We ran r²SCAN on Ni9Fe2As (P4/mmm) and found that its density of states N(E) averaged over approximately EF ± 0.4 eV is 0.669 states/eV per atom, its spin polarization around the Fermi energy is -51.50 % and its largest atomic spin magnetic moment is 3.197 Bohr magnetons.
We ran HSEsol on FePd5Sb (P4/mmm) (-0.75% uniaxial strain along [110]) and found that its density of states N(E) averaged over approximately EF ± 0.4 eV is 0.199 states/eV per atom and its largest atomic spin magnetic moment is 3.932 Bohr magnetons.
When Zn3Au4Ti (I4/mmm) is calculated with GGA-PBEsol (remark: doubtful), the density of states N(E) averaged over approximately EF ± 0.4 eV is 0.470 states/eV per atom, the largest atomic spin magnetic moment is 0.687 Bohr magnetons and the configurational energy (P4/mmm ordering taken as zero) is 25.70 meV atom⁻¹.
We ran SCAN+rVV10 on In6Rh4Sc3Zr3 (Amm2) and found that its density of states N(E) averaged over approximately EF ± 0.4 eV is 0.539 states/eV per atom.
When HfZrNi2Ge2 (Pmn21) is calculated with vdW-DF3-opt1 (remark: doubtful: the average over energy may be far from the value at the Fermi level itself, and can even change the other way), the density of states N(E) averaged over approximately EF ± 0.4 eV is 0.444 states/eV per atom.
We ran r²SCAN on NiAgCu6 (Pmm2) and found that its density of states N(E) averaged over approximately EF ± 0.4 eV is 0.442 states/eV per atom.
When AgGdMg2 (I4/mmm) (at 1.5 GPa) is calculated with PBEsol+U+SOC, the density of states N(E) averaged over approximately EF ± 0.4 eV is 0.453 states/eV per atom, the largest atomic spin magnetic moment is 7.015 Bohr magnetons and the maximum absolute site-resolved orbital moment m_orb is 0.012 Bohr magnetons.
When SnSi4C (P3m1) (biaxially strained by -1% in the (0001) plane) is calculated with v2-sregTM, the density of states N(E) averaged over approximately EF ± 0.4 eV is 0.225 states/eV per atom.
We ran rVV10 on Bi4InSe7 (P-3m1) (biaxially strained by +1% in the (0001) plane) (remark: doubtful: the average over energy may be far from the value at the Fermi level itself, and can even change the other way) and found that its density of states N(E) averaged over approximately EF ± 0.4 eV is 0.248 states/eV per atom.
We ran r²SCAN on Co6W7 (R-3m) (biaxially strained by -2.4% in the (10-10) plane) and found that its density of states N(E) averaged over approximately EF ± 0.4 eV is 0.771 states/eV per atom, its strain-induced change in total energy is 25.20 meV atom⁻¹ and its mean in-plane stress σ∥ (positive = tensile) is -14.53 GPa.
We ran GGA-PBEsol on IrRh3Pt12 (Imm2) (on the lattice of IrRh3Al12) and found that its density of states N(E) averaged over approximately EF ± 0.4 eV is 1.468 states/eV per atom.
When Pt2Al (Pmma) is calculated with WC, the density of states N(E) averaged over approximately EF ± 0.4 eV is 0.250 states/eV per atom.
When Ru3SrBa2O9 (R-3m) is calculated with OFR2, the density of states N(E) averaged over approximately EF ± 0.4 eV is 0.604 states/eV per atom.
We ran GGA-PBEsol on TiOsPb (Cmcm) and found that its density of states N(E) averaged over approximately EF ± 0.4 eV is 0.678 states/eV per atom.
When Ti7ZrN4 (Amm2) (uniaxial [100] strain of +1.6%) is calculated with GGA-PBEsol, the density of states N(E) averaged over approximately EF ± 0.4 eV is 0.530 states/eV per atom, the strain-induced change in total energy is 3.684 meV atom⁻¹ and the uniaxial normal stress (compression negative) is 5.903 GPa.
We ran DFT-LDA on CuCo2Al3 (I4/mmm) (+2.25% shear strain between [100] and [001]) and found that its density of states N(E) averaged over approximately EF ± 0.4 eV is 0.512 states/eV per atom.
When ZnPd2Mg (P4/mmm) (P4/mmm ordering, 33% unlike pairs) is calculated with HSE (remark: doubtful: the k-mesh, or the interpolation on it, may be too coarse), the density of states N(E) averaged over approximately EF ± 0.4 eV is 0.286 states/eV per atom.
We ran DFT-LDA on IrMo (Pmma) and found that its density of states N(E) averaged over approximately EF ± 0.4 eV is 0.682 states/eV per atom.
We ran r²SCAN on InRhFeHf (P42/mmc) and found that its density of states N(E) averaged over approximately EF ± 0.4 eV is 0.305 states/eV per atom and its configurational energy (F-43m ordering taken as zero) is 5.297 meV atom⁻¹.
When Ru2Sr3Se7 (I4/mmm) is calculated with EV93, the density of states N(E) averaged over approximately EF ± 0.4 eV is 0.742 states/eV per atom.
When Cu4Ge2Se3S3 (Pmm2) (Pmm2 ordering, 56% unlike pairs) is calculated with GGA-PBEsol, the density of states N(E) averaged over approximately EF ± 0.4 eV is 0.181 states/eV per atom.
When Pd3Te8 (R-3) (at 4 GPa) is calculated with GGA-PBEsol, the density of states N(E) averaged over approximately EF ± 0.4 eV is 0.472 states/eV per atom.
We ran AM05 on Fe2S3N (C2/m) (C2/m order with 50% unlike pairs) and found that its density of states N(E) averaged over approximately EF ± 0.4 eV is 0.442 states/eV per atom.
We ran GGA-PBEsol on Cu16Rh4TiTa3 (P-43m) (at 6 GPa) and found that its density of states N(E) averaged over approximately EF ± 0.4 eV is 0.468 states/eV per atom.
We ran BEEF-vdW on TaTi3Se8 (P-3m1) and found that its density of states N(E) averaged over approximately EF ± 0.4 eV is 0.427 states/eV per atom.
We ran HSE on NpSi2 (C2/c) and found that its density of states N(E) averaged over approximately EF ± 0.4 eV is 0.496 states/eV per atom and its largest atomic spin magnetic moment is 3.536 Bohr magnetons.
We ran GGA-PBEsol on Sn2Au3Co3 (Pm) (uniaxial [010] strain of +2%) and found that its density of states N(E) averaged over approximately EF ± 0.4 eV is 1.006 states/eV per atom, its largest atomic spin magnetic moment is 1.202 Bohr magnetons, its strain-induced change in total energy is 1.813 meV atom⁻¹ and its uniaxial normal stress (compression negative) is 1.840 GPa.
When Au2Co2Ti3Hf (Cm) (at 15 GPa) is calculated with HSE, the density of states N(E) averaged over approximately EF ± 0.4 eV is 0.455 states/eV per atom.
When Zn3Cd3SeTe5 (P2/m) (at 1.5 GPa) is calculated with HSE, the density of states N(E) averaged over approximately EF ± 0.4 eV is 0.210 states/eV per atom.
We ran GGA-PBEsol on CdCu2SiS4 (Ama2) and found that its density of states N(E) averaged over approximately EF ± 0.4 eV is 0.240 states/eV per atom.
We ran r2SCAN+D3(BJ)-ATM on Hf2Mg2SbAs (Cmcm) (biaxially strained by -0.5% in the (001) plane) and found that its density of states N(E) averaged over approximately EF ± 0.4 eV is 0.399 states/eV per atom, its strain-induced change in total energy is 0.699 meV atom⁻¹ and its mean in-plane stress σ∥ (positive = tensile) is -1.078 GPa.
When Ni3GeSi2 (Pmm2) (+2.25% [001]/[100] shear strain) is calculated with GGA-PBEsol, the density of states N(E) averaged over approximately EF ± 0.4 eV is 0.299 states/eV per atom, the strain-induced change in total energy is 2.127 meV atom⁻¹ and the shear stress τ is 2.535 GPa.